HSE06 run on Ti5S6 (P-3m1, no. 164) finished: calculated bandgap = 0.00 eV
r²SCAN+rVV10 run on Sr3SbBr3 (I4132) finished: magnetic moment per atom = 0.00 μB per atom
PBEsol run on Zr4O3 (R-3m, no. 166) finished: bulk modulus K = 149 GPa
r2SCAN run on Sc4GeP3 (Pm-3m, no. 221) finished: calculated bandgap = 0.00 eV
r2SCAN run on ThMnCu4 (F-43m, no. 216), (211) slab finished: surface energy γ = 1.61 J/m2
r2SCAN run on Pt2Ge (I4/mmm, no. 139), (111) slab finished: WF = 5.02 eV
r2SCAN run on Na3CdSbO5 (P-1, no. 2) finished: magnetic moment per atom = 0.00 μB per atom
r2SCAN run on Rb4Fe16GeAsTe14 (Cm) finished: average volume per atom = 26.5 A^3/atom